DFT results

amorphous In-Ga-Zn oxide (In:Ga:Zn = 10:1:1), O atom (bonded to 3 In and 1 Zn; 3.79 Å from the defect) at interstitial H (charge +1; as a hydroxyl; nearest metals In at 2.6 Å, In at 2.7 Å, In at 2.8 Å, Ga at 3.0 Å and In at 3.2 Å)
functional: DFT-r2SCAN
remark: such values missed their lab check; a learned potential made the glass
nuclear quadrupole coupling constant C_Q of ¹⁷O: 2.66 MHz
electric field gradient asymmetry parameter: 0.56

a-InGaZnO$_4$ (cooling rate 3 K/ps), O atom (bonded to 1 In, 1 Ga and 2 Zn; 2.75 Å from the defect) at an O vacancy holding one H (charge +1; as H on metal; the missing O was bonded to 1 In, 1 Ga and 2 Zn; nearest metals Zn at 1.8 Å, In at 2.2 Å, Zn at 2.3 Å, Zn at 3.0 Å and Ga at 3.1 Å)
functional: LAK on r²SCAN geometries
remark: such values missed their lab check; a learned potential made the glass
nuclear quadrupole coupling constant C_Q of ¹⁷O: -1.91 MHz

amorphous In-Ga-Zn-O (In:Ga:Zn = 1:1:4), O atom (bonded to 1 In, 1 Ga and 1 Zn; 3.25 Å from the defect) at interstitial H (charge -1; as a hydroxyl; nearest metals Zn at 2.4 Å, Zn at 2.4 Å, Ga at 3.1 Å, In at 3.4 Å and Ga at 3.4 Å)
functional: HSE06 on r²SCAN geometries
remark: such values missed their lab check; a learned potential made the glass; metals trap two of the electrons, and in HSE06 such forms are almost never as stable as charge +1
nuclear quadrupole coupling constant C_Q of ¹⁷O: 4.75 MHz

amorphous In-Ga-O with In:Ga = 1:5, O atom (bonded to 1 In and 2 Ga; 2.27 Å from the defect) at an O vacancy holding one H (charge +1; as H on metal; the missing O was bonded to 3 Ga; nearest metals Ga at 2.0 Å, Ga at 2.2 Å, Ga at 2.7 Å, Ga at 3.0 Å and Ga at 3.3 Å)
functional: DFT-r2SCAN
remark: such values missed their lab check; a learned potential made the glass; includes a lasting rearrangement of the glass
nuclear quadrupole coupling constant C_Q of ¹⁷O: 6.04 MHz
electric field gradient asymmetry parameter: 0.53

amorphous In-Ga-Zn-O (In:Ga:Zn = 5:1:6), O atom (bonded to 1 In, 1 Ga and 2 Zn; 2.79 Å from the defect) at an O vacancy holding two H (charge 0; as two H on metals; the missing O was bonded to 3 In; nearest metals In at 2.0 Å, In at 2.4 Å, In at 2.5 Å, In at 2.6 Å and In at 3.1 Å)
functional: LAK on r²SCAN geometries
remark: such values missed their lab check; a learned potential made the glass; includes a lasting rearrangement of the glass
nuclear quadrupole coupling constant C_Q of ¹⁷O: -2.79 MHz

amorphous In-Ga-Zn-O (In:Ga:Zn = 3:1:1), O atom (bonded to 1 In, 1 Ga and 2 Zn; 2.54 Å from the defect) at an O vacancy holding one H (charge +1; as H on metal; the missing O was bonded to 1 In and 3 Zn; nearest metals Zn at 2.0 Å, Zn at 2.1 Å, Zn at 2.4 Å, In at 2.5 Å and In at 3.0 Å)
functional: HSE06 on r²SCAN geometries
remark: such values missed their lab check; a learned potential made the glass
nuclear quadrupole coupling constant C_Q of ¹⁷O: -3.17 MHz

amorphous In-Ga-Zn-O (In:Ga:Zn = 1:2:1), O atom (bonded to 3 Ga and 1 Zn at 1.91 to 2.15 Å), melt-quench model no. 4, without defects
functional: DFT-r2SCAN
remark: such values missed their lab check; a learned potential made the glass
nuclear quadrupole coupling constant C_Q of ¹⁷O: -3.17 MHz
electric field gradient asymmetry parameter: 0.25

amorphous In-Ga-Zn oxide (In:Ga:Zn = 2:1:3), O atom (bonded to 1 In, 1 Ga and 2 Zn at 1.86 to 2.20 Å) (the higher in coupling of 2 such), defect-free, quenched sample 2
functional: DFT-r2SCAN
remark: such values missed their lab check; a learned potential made the glass
nuclear quadrupole coupling constant C_Q of ¹⁷O: 2.60 MHz
electric field gradient asymmetry parameter: 0.77

amorphous In-Ga-Zn-O (In:Ga:Zn = 5:1:3), O atom (bonded to 2 In and 1 Zn at 1.95 to 2.14 Å), melt-quench model no. 2, without defects
functional: r²SCAN with semicore states
remark: such values missed their lab check; a learned potential made the glass
nuclear quadrupole coupling constant C_Q of ¹⁷O: 4.51 MHz

amorphous In-Zn-O with In:Zn = 1:3, O atom (bonded to 1 In and 4 Zn at 2.00 to 2.47 Å), melt-quench model no. 3, without defects
functional: LAK on r²SCAN geometries
remark: such values missed their lab check; a learned potential made the glass
nuclear quadrupole coupling constant C_Q of ¹⁷O: 1.72 MHz

amorphous In-Ga-Zn-O (In:Ga:Zn = 3:1:2), O atom (bonded to 2 In, 1 Ga and 1 Zn at 1.88 to 2.19 Å), melt-quench model no. 7, without defects
functional: DFT-r2SCAN
remark: such values missed their lab check; a learned potential made the glass
nuclear quadrupole coupling constant C_Q of ¹⁷O: 2.39 MHz
electric field gradient asymmetry parameter: 0.21

amorphous In-Ga-Zn-O (In:Ga:Zn = 1:1:2), O atom (bonded to 1 In, 1 Ga and 1 Zn; 2.61 Å from the defect) at interstitial H (charge +1; as a hydroxyl; nearest metals Zn at 2.5 Å, Zn at 2.6 Å, In at 2.7 Å, In at 2.8 Å and Ga at 2.9 Å)
functional: LAK on r²SCAN geometries
remark: such values missed their lab check; a learned potential made the glass; includes a lasting rearrangement of the glass
nuclear quadrupole coupling constant C_Q of ¹⁷O: 5.16 MHz

amorphous In-Ga-Zn-O (In:Ga:Zn = 1:3:6), O atom (bonded to 4 Zn; 2.90 Å from the defect) at an O vacancy (charge 0; the missing O was bonded to 2 Ga and 1 Zn; nearest metals Ga at 1.3 Å, Ga at 1.3 Å, Zn at 3.0 Å, Zn at 3.0 Å and Zn at 3.5 Å)
functional: LAK on r²SCAN geometries
remark: such values missed their lab check; a learned potential made the glass; includes a lasting rearrangement of the glass; the sign means little, as η is near 1
nuclear quadrupole coupling constant C_Q of ¹⁷O: -3.36 MHz

amorphous In-Ga-Zn-O (In:Ga:Zn = 2:1:1), O atom (bonded to 3 In and 1 Ga at 1.83 to 2.33 Å), melt-quench model no. 4, without defects
functional: LAK on r²SCAN geometries
remark: such values missed their lab check; a learned potential made the glass
nuclear quadrupole coupling constant C_Q of ¹⁷O: -2.36 MHz

amorphous In-Ga-Zn oxide (In:Ga:Zn = 2:2:1), O atom (bonded to 1 In and 2 Ga; 3.12 Å from the defect) at interstitial H (charge +1; as a hydroxyl; nearest metals Ga at 2.3 Å, Ga at 2.5 Å, Ga at 2.6 Å, In at 2.7 Å and In at 3.5 Å)
functional: DFT-r2SCAN
remark: such values missed their lab check; a learned potential made the glass; includes a lasting rearrangement of the glass
nuclear quadrupole coupling constant C_Q of ¹⁷O: 4.99 MHz
electric field gradient asymmetry parameter: 0.74

amorphous Ga-Zn-O with Ga:Zn = 1:2, O atom (bonded to 1 Ga and 3 Zn; 2.82 Å from the defect) at an O vacancy (charge 0; the missing O was bonded to 1 Ga and 2 Zn; nearest metals Zn at 1.4 Å, Ga at 1.5 Å, Zn at 2.2 Å, Ga at 3.2 Å and Ga at 3.5 Å)
functional: LAK on r²SCAN geometries
remark: such values missed their lab check; a learned potential made the glass
nuclear quadrupole coupling constant C_Q of ¹⁷O: -2.07 MHz